1. Ca3Ru4Ge4 (I-43m, no. 217): r²SCAN formation energy -0.6 eV/atom
2. Ba5Sc2Ti2O11F2 (I4/mmm): r²SCAN formation energy -3.5 eV/atom
3. Sm4Re3Al5 (Amm2): r²SCAN formation energy -0.4 eV/atom
4. KFe12Sb6 (P-31m, no. 162): r²SCAN formation energy 0.0 eV/atom